## SrZnC2O6 in R-3
BLYP results
hole mass (harmonic mean over directions): 2.886 m_e
shear modulus (Hill average): 25.05 GPa
Young's modulus (Hill average): 67.71 GPa
elastic constant C11: 141.3 GPa
elastic constant C12: 75.29 GPa

## Hf2NbV5S12 in P1, ε_biax = +1.2% in the (001) plane
HSE06 results
volume: 20.2 Å³ per atom

## Ti3IrRhIn3 in P-6
r2SCAN results
remark: doubtful
resistivity from phonons at 300 K (in the basal plane): 95.22 μΩ cm
resistivity from phonons at 300 K (along c): 34.78 μΩ cm
electron-phonon coupling constant λ: 0.232
electrons' mean free path at 300 K: 7.423 nm

## ScInPbCl6 in P312
HSE06 results
remark: without LO-TO splitting
highest zone-center phonon: 270 cm⁻¹

## Lu2AsBi in R-3m, ε_biax = +1.2% in the (0001) plane
CHGNet 0.3.0 (machine-learned potential) results
remark: without LO-TO splitting
highest zone-center phonon: 139 cm⁻¹

## InAl2P2Sb in Imm2
LDA results
calculated band gap: 0.25 eV

## Sc2Au2SnGe in P-4m2
PBEsol results
lattice thermal conductivity across the c axis at 300 K: 10.49 W/(m K)
lattice thermal conductivity along the c axis at 300 K: 10.00 W/(m K)

## Ta4CSb2P in P-3m1
PBEsol results
volume: 16.9 Å³ per atom

## YScCSe in P-6m2
HISS results
elastic constant C44: 81.21 GPa
Poisson's ratio (Hill average): 0.222
longitudinal speed of sound in a polycrystal: 6.626 km/s
transverse speed of sound in a polycrystal: 3.960 km/s
elastic Debye temperature: 496.5 K

## PtAu in Pm-3m
BEEF-vdW results
calculated band gap: 0.00 eV
expt.: Au0.5Pt0.5 (alloy): band gap 0 eV (metallic, no gap)

## V5Fe2Ru in Cmmm
PET-OMat-S (machine-learned potential) results
volume: 12.6 Å³ per atom

## Li2BaCaSbAs in C2/m
LDA results
calculated band gap: 0.40 eV

## NbSnS2Se2 in P-6m2, P = 0.5 GPa
r2SCAN+D3(BJ) results
volume: 21.8 Å³ per atom

## RaAuSF in P4/nmm
MS-PBEl results
calculated smallest direct gap: 0.546 eV

## Sc2N in P63mc
r2SCAN results
density of states within about 0.2 eV of the Fermi level: 0.706 states/eV per atom
Drude plasma energy (mean over directions): 2.947 eV
Drude plasma energy (in the basal plane): 3.177 eV
Drude plasma energy (along c): 2.421 eV
resistivity times mean free path, ρλ (mean over directions): 16.29 10⁻¹⁶ Ω m²
resistivity times mean free path, ρλ (in the basal plane): 14.88 10⁻¹⁶ Ω m²

## Ir3S8 in R-3
PBEsol results
bulk modulus: 122 GPa

## InAlN2 in P3m1, +0.5% uniaxial strain along [0001]
WC results
calculated band gap: 0.90 eV
expt.: Al0.5In0.5N (alloy, wurtzite, P63mc): optical gap 2.56 eV (film, sputtered on sapphire, degenerate n-type 10^20-10^21 cm-3, Burstein-Moss shifted)

## Ag8Te3Se in P1
PET-OMAD-S+D3(BJ) (machine-learned potential) results
volume: 20.2 Å³ per atom

## Ta2TiN3 in P63/mmc
PBEsol results
elastic constant C33: 761.4 GPa
elastic constant C44: 243.0 GPa
Poisson's ratio (Hill average): 0.216
longitudinal speed of sound in a polycrystal: 7.204 km/s
transverse speed of sound in a polycrystal: 4.337 km/s
elastic Debye temperature: 656.6 K

## Ta4NbW in C2/m, ε_biax = +0.8% in the (010) plane
r2SCAN results
lowest optical phonon at the zone centre (negative if imaginary): 106.7 cm⁻¹

## A15 V3Ga in Pm-3n, under +5.4% shear between [110] and [001]
OFR2 results
density of states within about 0.2 eV of the Fermi level: 1.595 states/eV per atom
energy relative to the unstrained cell: 1.469 meV/atom
shear stress: 1.257 GPa

## La2RuSe in P4/mmm
r2SCAN+SOC results
remark: doubtful
mean Fermi velocity: 3.152 10⁵ m/s

## Cs2GeCl5Br in I4mm, +0.8% [110] uniaxial strain
PET-OMat-S (machine-learned potential) results
volume: 34.1 Å³ per atom

## ScGe2BiSe5 in P3m1
LDA results
volume: 24.1 Å³ per atom